crystal & space group & functional & E_f [eV per atom] \\
\hline
TaRhAl2 & P4/mmm & r2SCAN & -0.72 \\
Mg2Ga4Al & I4/mmm & r2SCAN & -0.11 \\
Rb2PbP2O7 & C2/c & r2SCAN & -2.31 \\
Bi2CuF12 & P-1 & r²SCAN+rVV10 & -1.98 \\
dichloroquinacridone (C20H10Cl2N2O2) & P-1 & r²SCAN+rVV10 & -0.14 \\
Sr2MgNi3As4 & P-4m2 & r2SCAN & -0.76 \\
Tl3In(AsO4)2 & C2/m & r2SCAN & -1.35 \\
Fe5Ge3 & Cmcm & r2SCAN & 0.06 \\
K2ZnNiF6 & Fm-3m & r²SCAN+U & -2.76 \\
Zr3TiSb2P2 & P3m1 & r2SCAN & -1.21 \\
TiTaAlC & P-3m1 & r2SCAN & -0.70 \\
Cr3FeRh12 & P4/mmm & r2SCAN & -0.14 \\
MnCu4Au3 & Pmma & r2SCAN & -0.07 \\
Zr4MoPd3 & P4/mmm & r2SCAN & -0.48 \\
CuSi3P4 & Fmm2 & r2SCAN & -0.18 \\
Y8Sn5Sb & I-4 & r2SCAN & -0.94 \\
YCo2GeN & Cmcm & r2SCAN & -0.70 \\
BaScCr2O8 & P-3m1 & r²SCAN+U & -2.54 \\
MnPd3Cu & C2/c & r2SCAN & -0.30 \\
La2Cu3GaAl4 & P-4m2 & r2SCAN & -0.48 \\
Zr3NbFe4 & P4/mmm & r2SCAN & -0.01 \\
strontium yttrium tantalate (Sr2YTaO6) & C2/m & r2SCAN & -3.46 \\
Zn2In3Ga4 & P-1 & r2SCAN & 0.08 \\
CuAu5Al4 & Immm & r2SCAN & -0.28 \\
ScZrRu & C2/m & r2SCAN & -0.41 \\
Fe2V3P6O24Te & P1 & r²SCAN+U & -2.28 \\
NdIr4B4 & P42/n & r2SCAN & -0.63 \\
HfTi2B6 & P6/mmm & r2SCAN & -1.08 \\
MgZr2Au3 & P4/mmm & r2SCAN & -0.57 \\
CsKNa2Te2 & P4mm & r²SCAN+rVV10 & -1.20 \\
La2O2(SeO3) & Pc & r2SCAN & -2.75 \\
Rb2Mo3O9(SeO3) & P63 & r2SCAN & -1.99 \\